Computed values

We ran r2SCAN meta-GGA on In substituting for Cd (site 1 of 3) in Cd5S3Se2 in C2 (1 in 15) and found that its substitution energy is 0.92 eV.
When Pb substituting for Sb in CoNi2Sb in P4/mmm (1 in 8) is calculated with r²SCAN+SOC, the substitution energy is 1.31 eV.
When titanium replacing tantalum (TiTa) (next to 8 Ta) in Pt1 Ta8 in Fmmm, #69 (1 out of 32) is calculated with r2SCAN meta-GGA, the substitution energy is 0.16 eV.
We ran PET-OMAD-S (machine-learned potential) on titanium replacing niobium (TiNb) in Co4 Nb1 W1 in P-3m1, #164 (1 out of 6) and found that its substitution energy is -0.40 eV.
We ran vdW-DF2 on Cd substituting for Zn in Ba4AgZn in P4/mmm (1 in 4) (remark: doubtful: it includes the strain energy of another functional's geometry) and found that its substitution energy is -0.09 eV.
When indium replacing ruthenium (InRu) in Ag1 Ni1 Ru2 in Cmmm, #65 (1 out of 18) is calculated with HSE06 hybrid DFT (remark: doubtful: the cells may differ in a second way, such as a distortion that only some of them made, so their differences needn't come from the stated change), the substitution energy is -1.91 eV.
We ran r²SCAN+SOC on silver replacing bismuth (AgBi) (next to 6 Cu) in Au1 Bi2 Cu5 Sn4 in P3m1, #156 (1 out of 6) (remark: doubtful: it includes the strain energy of another functional's geometry) and found that its substitution energy is 0.26 eV.
When lithium replacing gold (LiAu) in Au1 Sr2 in I4/mcm, #140 (1 out of 8) is calculated with PET-OMat-S (machine-learned potential), the substitution energy is 1.68 eV.
We ran DFT (PBEsol) on scandium replacing titanium (ScTi) in In3 Ir2 Ti3 in P-62m, #189 (1 out of 9) and found that its substitution energy is -0.34 eV.
When silicon replacing germanium (SiGe) in Ge2 Mg6 Sr1 in P4/mmm, #123 (1 out of 8) is calculated with BEEF-vdW, the substitution energy is 0.36 eV.
When antimony replacing bismuth (SbBi) in Bi1 Cu2 In1 Se4 in I-42m, #121 (1 out of 4) is calculated with mBEEF (remark: doubtful: it includes the strain energy of another functional's geometry), the substitution energy is 0.45 eV.
When chlorine replacing sulfur (ClS) in C1 N1 Na1 S1 in Pnma, #62 (1 out of 8) is calculated with SevenNet-l3i5 (machine-learned potential), the substitution energy is 0.78 eV.